r2SCAN+rVV10 run on LaRhS3 [Pnma] finished: net spin moment = 0.0 μ_B/atom
r2SCANh run on BaB5O7N [P21] finished: formation energy from the elements = -2.6 eV per atom
DFT (r2SCAN) run on Y2Si3 [Pnma] finished: calculated density = 4.08 g/cm³, cohesive energy of the solid = 5.17 eV per atom, density of states at the Fermi level = 0.29 per eV per atom
vdW-DF-cx run on orthorhombic ThNI (thorium nitride iodide) [Pmmn] finished: formation energy from the elements = -1.7 eV per atom
DFT (r2SCAN) run on cubic Y₄Rh₆PtGe₆ [Im3̄m] finished: formation energy from the elements = -1.0 eV per atom
DFT (r2SCAN) run on orthorhombic P₃N₅ (triphosphorus pentanitride) [Pnnm], (021) facet finished: surface energy σ = 1.0 J/m²
r2SCAN+rVV10 run on monoclinic La₃NbS₅ [C2/m] finished: formation energy from the elements = -2.2 eV per atom
r2SCAN+U run on tetragonal NaMn₆O₈(PO₄) [I4₁/acd] finished: computed lowest direct bandgap = 1.24 eV
r2SCAN+rVV10 run on tetragonal BaCuMgAlSe₄ [I4̄] finished: cell volume per atom = 25 Å³ per atom
DFT (r2SCAN) run on orthorhombic CoPd₅Si₃(010) surface [Amm2] finished: surface energy σ = 1.6 J/m²
r2SCAN+rVV10 run on monoclinic La₂MgPtSe₅ [P2₁] finished: formation energy from the elements = -1.6 eV per atom
r2SCAN+rVV10 run on monoclinic FeScGeSe₅ [P2₁/m] finished: calculated density = 4.83 g/cm³, formation energy ΔEcp relative to the most competing phases = 53 meV per atom, cohesive energy of the solid = 4.13 eV per atom
DFT (r2SCAN) run on tetragonal Cr₅Ge [P4/nmm] finished: highest magnetic moment on any atom = 2.75 Bohr magnetons, μ_0M_s = 0.30 T, unsigned degree of spin polarisation at EF = 99 %
r2SCAN+rVV10 run on triclinic Cu₂SiO₃(SeO₃) [P1̄] finished: formation energy from the elements = -1.5 eV per atom
r2SCAN+rVV10 run on K4Cr4Te7Se [R3m] finished: shear modulus μ = 25 GPa, Young's modulus E = 62 GPa
r2SCAN+rVV10 run on monoclinic KTiTe₂ [Cm] (remark: the magnetic order is undecided) finished: net spin moment = 0.2 μ_B/atom
DFT (r2SCAN) run on hexagonal CoPd₃ [P6̄m2] finished: shear modulus μ = 63 GPa, Young's modulus E = 168 GPa
DFT (r2SCAN) run on trigonal MgInZrN₃ [P3m1] finished: cell volume per atom = 13 Å³ per atom
DFT (r2SCAN) run on hexagonal YMn₃B₂(202̄1) surface [P6/mmm] finished: surface energy σ = 2.0 J/m²
DFT (r2SCAN) run on monoclinic Ge₂NbO₆ [C2/c] finished: formation energy from the elements = -2.1 eV per atom
r2SCAN+rVV10 run on monoclinic WRh₃As₅ [P2₁/m] finished: cell volume per atom = 17 Å³ per atom
DD-r2SCANH with spin-orbit coupling run on rhombohedral Cs₈AuTl₃In₅Ga₃ [R3c] finished: computed E_gap = 1.0 eV
DFT (r2SCAN) run on trigonal Li₂Fe₂Ru₂O₉ [P3̄c1] finished: highest magnetic moment on any atom = 3.64 Bohr magnetons, μ_0M_s = 0.00 T, energy of the lowest non-ferromagnetic order relative to the ferromagnetic state = -341 meV per magnetic atom
DFT (r2SCAN) run on SrCoMoN3 [C2/m] finished: highest magnetic moment on any atom = 2.14 Bohr magnetons, μ_0M_s = 0.00 T, energy of the lowest non-ferromagnetic order relative to the ferromagnetic state = -79.5 meV per magnetic atom
G0W0@HSE06 run on triclinic In₃MoO₆ [P1] finished: smallest same-spin direct gap from G0W0 on top of HSE06 = 1.48 eV, energy separation between spin-up and spin-down conduction band minima from one-shot GW on HSE06 = 0.00 eV, QP energy gap Eg from HSE06-based G0W0 = 1.41 eV, VBM spin splitting (G0W0, HSE06 starting point) = 0.00 eV
hybrid DFT (HSE06) run on orthorhombic RaAc₂O₄ [Cmcm] finished: net spin moment = 0.0 μ_B/atom
r2SCAN+rVV10 run on monoclinic KYSn₄S₁₀ [C2/m] finished: K0 = 31 GPa
r2SCAN+rVV10 run on tetragonal BaC₂ (barium carbide) [P4₂/mnm] finished: net spin moment = 0.0 μ_B/atom
DFT (r2SCAN) run on Zr2FeN [P21/m] finished: formation energy from the elements = -0.9 eV per atom
DFT (r2SCAN) run on Ag3PdGaO4 [P21/m] finished: calculated density = 7.91 g/cm³, formation energy ΔEcp relative to the most competing phases = 22 meV per atom, cohesive energy of the solid = 3.79 eV per atom, density of states at the Fermi level = 0.08 per eV per atom
r2SCAN+rVV10 run on orthorhombic Pd₃Hg₅Te [Ima2] finished: shear modulus μ = 25 GPa, Young's modulus E = 70 GPa
r2SCAN+U run on NaLaCr2O4 [P4/mmm] finished: computed E_gap = 1.2 eV